Simulation summary

VSc2MgO6 in P1, No. 1
functional: r2SCAN+U
magnetic moment: 0.10 μB per atom

ZnCuV in I4mm, No. 107
functional: r2SCAN
interband ε2 (3 eV): 15
interband ε2 (5 eV): 7.9

PaRbSe2Cl in P21/m, No. 11
functional: r2SCAN+rVV10
energy above hull: 45 meV/atom
cohesive energy: 4.73 eV/atom
density: 4.97 g/cm³
formation energy with spin-orbit coupling: -1.848 eV/atom

Ta4VRu3 in Pmmm
functional: r2SCAN
plasma frequency: 3.70 eV
rms Fermi velocity: 3.96 ×10⁵ m/s
resistivity times mean free path: 16.0 ×10⁻¹⁶ Ω m²
lowest plasma frequency: 2.67 eV
highest plasma frequency: 4.27 eV
resistivity times mean free path along best axis: 11.6 ×10⁻¹⁶ Ω m²

C12H16Cl2N4O5 in P-1, No. 2
functional: HSE06
calculated least direct gap: 3.67 eV
calculated band gap with spin-orbit coupling: 3.64 eV

VO2F in Pbcm
functional: HSE06
calculated band gap: 4.38 eV

BiLa5Sb4 in R-3m, No. 166
functional: r2SCAN+rVV10
states at Fermi level with spin-orbit coupling: 0.13 per eV per atom

Pu2ZnCuO8 in Cmmm, No. 65
functional: r2SCAN+U
volume: 12.2 Å³ per atom

Al12AuY4 in Im-3m, No. 229
functional: r2SCAN
reflectance (450 nm): 61 %
reflectance (550 nm): 62 %
reflectance (633 nm): 59 %
reflectance (650 nm): 59 %

Nb2Zn3Al in R-3m
functional: r2SCAN
states at the Fermi level per eV per atom of its element (Nb 4d): 1.06
states at the Fermi level per eV per atom of its element (Zn 3d): 0.025
states at the Fermi level per eV per atom of its element (Al 3p): 0.35

PdSi3P2 in P1, No. 1
functional: r2SCAN
electron mass (at 9° from [1−1−1]): 0.11 m_e
electron mass (at 13° from [101]): 0.21 m_e
electron mass (at 12° from [110]): 1.4 m_e

Al2CoTa3C in Fd-3m, No. 227
functional: r2SCAN
remark: metallic, and in good metals electrons carry most of the heat
electronic thermal conductivity by Wiedemann Franz at 300 K: 12 W/(m K)
bulk over shear modulus: 1.36
longitudinal sound speed: 6.27 km/s
transverse sound speed: 3.82 km/s
mean sound speed: 4.22 km/s
Debye temperature: 525 K
minimum lattice thermal conductivity: 1.4 W/(m K)